{"formula": "C10H14Cl2N4OZn", "sg": "P-1", "xc": "r2SCAN+rVV10", "theoretical direct band gap [eV]": 3.82}
{"formula": "arsenopyrite-type RuSbS", "xc": "DFT-r2SCAN", "absolute value of the nuclear quadrupole coupling constant of antimony [MHz]": 505, "maximum antimony nuclear quadrupole resonance (NQR) frequency [MHz]": 151, "electric field gradient Vzz at S [×10²¹ V/m²]": -3.98, "EFG asymmetry parameter η at the S site": 0.37, "absolute value of the nuclear quadrupole coupling constant of sulfur [MHz]": 6.68, "maximum sulfur nuclear quadrupole resonance (NQR) frequency [MHz]": 3.41}
{"formula": "Mg₃Pd₂Ga", "sg": "P4/mmm", "xc": "DFT-r2SCAN", "absorptive part of the interband relative permittivity at 0.5 eV": 103, "absorptive part of the interband relative permittivity at 0.75 eV": 62, "absorptive part of the interband relative permittivity at 1 eV": 31, "absorptive part of the interband relative permittivity at 1.25 eV": 21, "absorptive part of the interband relative permittivity at 1.5 eV": 14, "absorptive part of the interband relative permittivity at 2 eV": 17}
{"formula": "Ni(HSeO3)2·4H2O", "sg": "C2/c", "xc": "r2SCAN+U+rVV10", "average net Bader charge per Ni atom [e]": 1.43, "average net Bader charge per H atom [e]": 0.65, "average net Bader charge per Se atom [e]": 2.07, "average net Bader charge per O atom [e]": -1.21}